Calculated properties

crystal; space group; system; functional; remark; result
Ga4AlInN6; R3; +1% biaxial strain in the (11-20) plane; DFT (PBEsol); -; average volume per atom 12 Å^3/atom
TiSrN2O8; C2/c; ε_biax = -3.6% in the (100) plane; DFT (PBEsol); doubtful; electron effective mass m* 3.96 m0
CoSb2MnO6; C2/c; -; PBE+U; -; largest local magnetic moment (spin contribution) 3.260 μ_B
LuLiCs2I6; Fm-3m; -; r2SCAN meta-GGA; doubtful; hole effective mass (harmonic mean over directions) 0.908 m0
ordered In0.875Ga0.125Se0.5S0.5; P3m1; uniaxial [0001] strain of +1.5%, laterally clamped; r2SCAN+D3(BJ); -; calculated minimum vertical band gap 1.053 eV
HgPbSe2; P4/mmm; -; r2SCAN+rVV10; -; DOS near E_F (about ±0.2 eV) 0.281 states/eV per atom
ZnMnF4; C2/c; -; SOGGA11; doubtful: it includes the strain energy of another functional's geometry; ΔH_f -1.9 eV per atom
Pb2BO3Br; P321; -; vdW-DF3-opt2; -; average volume per atom 21 Å^3/atom
AuRbCs4O2Te; P4/mmm; -; HSE06 hybrid DFT; -; ΔH_f -1.0 eV per atom
Cd2NiC10N4O8H14Cl4; P-1; -; HSE06 hybrid DFT; -; total magnetic moment per atom 0.0 μB per atom
H2TeNF5; P21; -; G0W0+BSE; -; "binding energy of the lowest zero-momentum exciton 2.730 eV; lowest dipole-allowed exciton energy 4.054 eV; n(589 nm) with excitonic effects 1.501"
TiSn4Se8Te2; P3m1; -; r2SCAN+rVV10; -; average volume per atom 27 Å^3/atom
Ag2MgSiS2Se2; C2; -; DFT (PBEsol); without LO-TO splitting; highest Γ-point phonon frequency 484 cm-1
MnIr2In4; R-3m; -; DFT (PBEsol); not the ground state; average volume per atom 18 Å^3/atom
Cu2AgNi; P2/m; -; DFT (PBEsol); -; calculated band gap E_g 0.0 eV
AlNiIrCu; Pmmm; -; DFT (PBEsol); -; "DOS near E_F (about ±0.2 eV) 0.434 states/eV per atom; average electron speed at the Fermi level 3.743 10⁵ m/s; Poisson's ratio ν_H in the Hill approximation 0.332; longitudinal acoustic velocity (polycrystalline average) 5.341 km/s; polycrystalline shear wave velocity 2.679 km/s; Debye temperature (elastic) 388.2 K"